First-principles data

[HSE06 hybrid DFT] Se [Pm-3m, cubic], (111)-oriented surface, t_film = 6.4 Å: calculated Eg = 0.00 eV; vs expt.: bulk Se (hexagonal, P3121): band gap = 1.74 eV (300 K, direct)
[DFT (PBEsol)] FeRu3Co2Ni2 [Fmm2]: average nearest-neighbor distance around Fe (CN = 12) = 2.531 angstrom
[MS-B86bl] SnSeTe [Pnma, orthorhombic], (010)-oriented surface, t_film = 8.0 Å: VBM depth below vacuum = 4.84 eV
[r2SCAN+SOC] V7Ru [I4/mmm], (100) surface, 4.2 Å film: DOS within ~0.2 eV of EF = 1.663 states/eV per atom